First-principles data

When LuTlSe2 (space group #194) is calculated with r2SCAN, the crystal density is 7.88 g/cc and the cohesive energy of the solid is 4.38 eV per atom. When BiTlSeBr2 (space group #62) is calculated with r²SCAN+rVV10, the crystal density is 6.88 g/cc, the energy above the convex hull of competing phases is -10 meV/atom and the cohesive energy of the solid is 2.89 eV per atom. When YbCsBr3 (space group #221) is calculated with r²SCAN+rVV10, the crystal density is 5.02 g/cc, the energy above the convex hull of competing phases is -27 meV/atom and the cohesive energy of the solid is 3.67 eV per atom. When TcAgO4 (space group #141) is calculated with r2SCAN, the crystal density is 4.85 g/cc, the energy above the convex hull of competing phases is 41 meV/atom and the cohesive energy of the solid is 4.60 eV per atom. When AuNa2O2 (space group #72) is calculated with HSE06+D3, the crystal density is 5.96 g/cc. When CaSnO4H2 (space group #14) is calculated with PBE, the crystal density is 4.39 g/cc, the energy above the convex hull of competing phases is 17 meV/atom and the cohesive energy of the solid is 4.54 eV per atom. When FeCaOSe (space group #36) is calculated with r2SCAN, the crystal density is 4.22 g/cc, the energy above the convex hull of competing phases is 45 meV/atom and the cohesive energy of the solid is 4.86 eV per atom. We ran r²SCAN+U on Na3Fe2SbO6 (space group C2/m) and found that its crystal density is 4.84 g/cc and its energy above the convex hull of competing phases is -13 meV/atom. We ran r²SCAN+U on Fe6Na7O13 (space group #148) and found that its crystal density is 4.02 g/cc and its energy above the convex hull of competing phases is 107 meV/atom. Measurements on Ag2Te (P21/c) find a cohesive energy of 2.82 eV per atom (heats of formation). Measurements on Ag2Te (hessite, P21/c) find a density of 8.5 g/cm³. We ran PBE on Ag2Te (space group #214) and found that its crystal density is 1.38 g/cc and its cohesive energy of the solid is 2.31 eV per atom. We ran r²SCAN+D4 on CdLiF3 (space group #161) and found that its crystal density is 5.18 g/cc. We ran r²SCAN+U on Mn3Rb4F12 (space group #65) and found that its crystal density is 4.07 g/cc and its energy above the convex hull of competing phases is -12 meV/atom. When AuCs3O (space group #194) is calculated with r²SCAN+rVV10, the crystal density is 5.71 g/cc, the energy above the convex hull of competing phases is -27 meV/atom and the cohesive energy of the solid is 2.67 eV per atom. We ran PBE on NiSr2O2Cl2 (space group #139) and found that its crystal density is 4.33 g/cc, its energy above the convex hull of competing phases is 56 meV/atom, its cohesive energy of the solid is 4.52 eV per atom and its Fermi-level density of states is 0.36 per eV per atom. We ran r2SCAN on CdAu2Sm2H2 (space group #127) and found that its crystal density is 10.55 g/cc and its Fermi-level density of states is 0.515 per eV per atom. We ran PBE on Zr5GeSb3 (space group #193) and found that its crystal density is 7.74 g/cc, its energy above the convex hull of competing phases is -62 meV/atom, its cohesive energy of the solid is 5.56 eV per atom and its Fermi-level density of states is 0.52 per eV per atom. When Mn2Ca3Tl4S7 (space group #156) is calculated with r2SCAN, the crystal density is 5.00 g/cc, the energy above the convex hull of competing phases is 27 meV/atom and the cohesive energy of the solid is 3.95 eV per atom. We ran r2SCAN on Rb2PoCl6 (space group #84) and found that its crystal density is 2.90 g/cc, its energy above the convex hull of competing phases is 29 meV/atom and its cohesive energy of the solid is 2.82 eV per atom. When CaLiH3 (space group #167) is calculated with r²SCAN+rVV10, the crystal density is 1.72 g/cc, the energy above the convex hull of competing phases is 24 meV/atom and the cohesive energy of the solid is 2.76 eV per atom. When NbCrF6 (space group #2) is calculated with r²SCAN+U, the crystal density is 3.72 g/cc and the energy above the convex hull of competing phases is 30 meV/atom. We ran r2SCAN on SnBa2 (space group #62) and found that its crystal density is 4.90 g/cc, its energy above the convex hull of competing phases is -64 meV/atom and its cohesive energy of the solid is 3.21 eV per atom. We ran PBE on tetragonal IrTi and found that its crystal density is 13.20 g/cc, its energy above the convex hull of competing phases is -80 meV/atom, its cohesive energy of the solid is 7.16 eV per atom and its Fermi-level density of states is 1.06 per eV per atom. When Os2Cs2O9 (space group #1) (ISPIN = 1) is calculated with r2SCAN, the crystal density is 5.17 g/cc and the cohesive energy of the solid is 4.66 eV per atom. When SnLi2 (space group #164) is calculated with r2SCAN, the crystal density is 3.91 g/cc, the energy above the convex hull of competing phases is 19 meV/atom, the cohesive energy of the solid is 2.53 eV per atom and the Fermi-level density of states is 0.25 per eV per atom. We ran PBE on YB2C2 (space group #55) and found that its crystal density is 4.23 g/cc, its energy above the convex hull of competing phases is 22 meV/atom, its cohesive energy of the solid is 6.91 eV per atom and its Fermi-level density of states is 0.21 per eV per atom. We ran optB86b-vdW on PtSc4Te5 (space group C2/m) and found that its crystal density is 6.08 g/cc, its energy above the convex hull of competing phases is 214 meV/atom and its Fermi-level density of states is 0.36 per eV per atom. When Ag3TlO3 (space group #176) is calculated with r2SCAN, the crystal density is 8.87 g/cc, the energy above the convex hull of competing phases is 144 meV/atom, the cohesive energy of the solid is 2.98 eV per atom and the Fermi-level density of states is 0.11 per eV per atom. We ran r2SCAN on SrLaCl3 (space group Cmmm) and found that its crystal density is 3.48 g/cc and its cohesive energy of the solid is 4.16 eV per atom. When BeCu2SiSe4 (space group #31) is calculated with r2SCAN, the crystal density is 5.06 g/cc, the energy above the convex hull of competing phases is 25 meV/atom and the cohesive energy of the solid is 3.79 eV per atom. We ran r2SCAN on V2FeAg2KO8 (space group #147) and found that its crystal density is 4.77 g/cc, its energy above the convex hull of competing phases is -1 meV/atom and its cohesive energy of the solid is 5.00 eV per atom. When Hf2Ba3GeO9 (space group #164) is calculated with r2SCAN, the crystal density is 8.04 g/cc, the energy above the convex hull of competing phases is 31 meV/atom and the cohesive energy of the solid is 6.46 eV per atom. When NaSrFe2O6 (space group R3) is calculated with r2SCAN, the crystal density is 4.55 g/cc, the energy above the convex hull of competing phases is 80 meV/atom and the cohesive energy of the solid is 4.74 eV per atom.